Calculated properties

We ran PET-OMAD-S+D3(BJ) (machine-learned potential) on trigonal AlGaInP₃ (space group No. 156) and found that its Hill shear modulus is 36.52 GPa, its Young's modulus (Voigt–Reuss–Hill average) is 94.92 GPa, its C11 is 133.4 GPa, its C12 is 53.62 GPa, its C13 is 45.82 GPa and its C33 is 153.3 GPa.